| Compound | Symmetry | Case | Theory | Remark | Result |
|---|---|---|---|---|---|
| MoCrAl | I4mm | (110) surface, 6.5 Å film | GGA-PBEsol | doubtful | mean distance to the nearest neighbour 2.480 Å; distance between the film's outermost nuclei 4.657 Å; shortest distance between two atoms 2.392 Å |
| Mg3Zn2O5 | Immm | (010) surface, 6.4 Å film | GGA-PBE | - | mean distance to the nearest neighbour 2.121 Å; distance between the film's outermost nuclei 4.363 Å; shortest distance between two atoms 2.089 Å |
| Ni2Cu3 | C2/m | (100) surface, 10.8 Å film | GGA-PBEsol | - | mean distance to the nearest neighbour 2.427 Å; distance between the film's outermost nuclei 9.826 Å; shortest distance between two atoms 2.414 Å |
| Sn$_3$S$_2$TeSe$_3$ | - | isolated sheet | GGA-PBEsol | - | mean distance to the nearest neighbour 2.660 Å; height between the outermost atoms 3.428 Å; lattice constant a 6.573 Å; lattice constant b 11.38 Å; mean distance from Se to its 3 nearest neighbours 2.704 Å; mean distance from Te to its 3 nearest neighbours 2.884 Å |
| 2H-MoTe$_2$ | P6$_3$/mmc, hexagonal | isolated sheet, 2 layers thick | r2SCAN+rVV10 | - | mean distance to the nearest neighbour 2.720 Å; height between the outermost atoms 10.69 Å; mean spacing of the layers 7.099 Å |
| NiPdGe | P4/nmm, tetragonal | (001) surface, 12.6 Å thick film | GGA-PBE | - | mean distance to the nearest neighbour 2.451 Å; distance between the film's outermost nuclei 10.45 Å; shortest distance between two atoms 2.385 Å |
| Co2PBr | P-6m2 | (11-20) surface, 4.9 Å film | GGA-PBE | - | mean distance to the nearest neighbour 2.191 Å; distance between the film's outermost nuclei 5.002 Å; shortest distance between two atoms 2.137 Å |
| RuIrSi4 | R-3m | (11-20) surface, 6.0 Å film | GGA-PBE | - | mean distance to the nearest neighbour 2.410 Å; distance between the film's outermost nuclei 4.064 Å; shortest distance between two atoms 2.386 Å |
| TaVC2 | R-3m | (11-20) surface, 9.2 Å film | GGA-PBE | - | mean distance to the nearest neighbour 2.085 Å; distance between the film's outermost nuclei 7.760 Å; shortest distance between two atoms 1.955 Å |
| LiPt | P-6m2 | (11-20) surface, 6.9 Å film | GGA-PBE | - | mean distance to the nearest neighbour 2.612 Å; distance between the film's outermost nuclei 6.116 Å; shortest distance between two atoms 2.519 Å |
| TiSSe | P6$_3$mc, hexagonal | isolated sheet, 2 layers thick | PBE+D3(BJ) | - | mean distance to the nearest neighbour 2.454 Å; height between the outermost atoms 8.951 Å; mean spacing of the layers 5.953 Å |
| orthorhombic PtSi | Pnma, orthorhombic | (100) surface, 11.2 Å thick film | GGA-PBEsol | - | mean distance to the nearest neighbour 2.389 Å; distance between the film's outermost nuclei 10.12 Å; shortest distance between two atoms 2.338 Å |
| MoTi | Cmmm, orthorhombic | (010) surface, 11.6 Å thick film | GGA-PBEsol | - | mean distance to the nearest neighbour 2.641 Å; distance between the film's outermost nuclei 9.231 Å; shortest distance between two atoms 2.639 Å |
| α-PbF2 | Pnma | (010) surface, 3.9 Å film | GGA-PBEsol | - | mean distance to the nearest neighbour 2.311 Å; distance between the film's outermost nuclei 2.161 Å; shortest distance between two atoms 2.277 Å |
| Cu$_5$Pt | P-3m1, trigonal | (10-10) surface, 6.8 Å thick film | GGA-PBEsol | - | mean distance to the nearest neighbour 2.466 Å; distance between the film's outermost nuclei 5.681 Å; shortest distance between two atoms 2.435 Å |
| theta-TaN | - | (11-20) surface, 10.2 Å thick film | GGA-PBEsol | - | mean distance to the nearest neighbour 2.156 Å; distance between the film's outermost nuclei 8.604 Å; shortest distance between two atoms 2.052 Å |